Simulation summary

tetragonal CaCu2SiS4 [I-42m, no. 121], neutral silicon vacancy (V_Si), 32-atom cell by r2SCAN -> mean outward shift of the defect site's first shell of neighbours 0.171 Å, largest shift of a host atom 0.835 Å
monoclinic In6NP3As2 [Pm, no. 6], neutral indium vacancy (V_In) (site 5 of 6), 24-atom cell by PBEsol -> mean outward shift of the defect site's first shell of neighbours -0.035 Å, largest shift of a host atom 1.143 Å
monoclinic TaWO4 [Cm, no. 8], neutral tungsten vacancy (V_W), 36-atom cell by r²SCAN+D3(BJ) -> mean outward shift of the defect site's first shell of neighbours 0.286 Å, largest shift of a host atom 0.369 Å
tetragonal SrNiSn2Ge [I4mm, no. 107], neutral germanium vacancy (V_Ge), 25-atom cell by r2SCAN -> mean outward shift of the defect site's first shell of neighbours 0.251 Å, largest shift of a host atom 0.251 Å
rhombohedral YRhF6 [R-3, no. 148], neutral rhodium antisite on the yttrium site (Rh_Y), 32-atom cell by r2SCAN -> mean outward shift of the defect site's first shell of neighbours -0.137 Å, largest shift of a host atom 0.173 Å
monoclinic KEuSiS4 [P21/m, no. 11], neutral silicon vacancy (V_Si), 28-atom cell by PBEsol -> mean outward shift of the defect site's first shell of neighbours -0.411 Å, largest shift of a host atom 1.032 Å
monoclinic HgZn7S8 [Cm, no. 8], neutral sulfur vacancy (V_S) (site 1 of 8), 32-atom cell by r2SCAN -> mean outward shift of the defect site's first shell of neighbours -0.183 Å, largest shift of a host atom 0.640 Å
orthorhombic Pt3Sn2 [Cmcm, no. 63], neutral tin vacancy (V_Sn) (8-fold site), 30-atom cell by r2SCAN -> mean outward shift of the defect site's first shell of neighbours -0.035 Å, largest shift of a host atom 0.095 Å